First-principles data

GeCSi₂O₈ (C2); MACE-MPA-0 (machine-learned potential); ΔH_mix relative to GeSiO₄ (C2221) and CSiO₄ (C2221): 50.99 meV atom⁻¹